Calculated properties

HSE predicts that a defect pair of a substitutional calcium impurity at the gallium site and a substitutional carbon impurity at the oxygen site in β-gallium sesquioxide (C2/m, #12) (remark: the host may rearrange around C_O–Ca_Ga(+3); C_O–Ca_Ga(+3) may not be converged) has a metastable charge-state transition level (+3/+2) referenced to the VBM of 2.54 eV and a metastable charge-state transition level (+3/+2) under the CBM of 1.64 eV. r²SCAN predicts that a defect pair of a substitutional titanium impurity at the zirconium site and a substitutional carbon impurity at the oxygen site in monoclinic zirconium(IV) oxide has a metastable charge-state transition level (−1/−2) referenced to the VBM of 2.19 eV.